Task: estimate the DFT-PBEsol result for a neutral Zr-site vacancy (V_Zr) in tetragonal ZrHfO4 [I4_1/a] (24-atom supercell, elemental reference states) (remark: doubtful: the cell isn't fully relaxed).
Answer: defect formation energy 16.57 eV

Q: What does RPBE give for a neutral Sn-site vacancy (V_Sn) (site 3 of 3) in trigonal SnGe [P3m1] (Ge-rich environment, 24 atoms per supercell) (remark: doubtful: it includes the strain energy of another functional's geometry)?
A: The defect formation energy is 0.38 eV.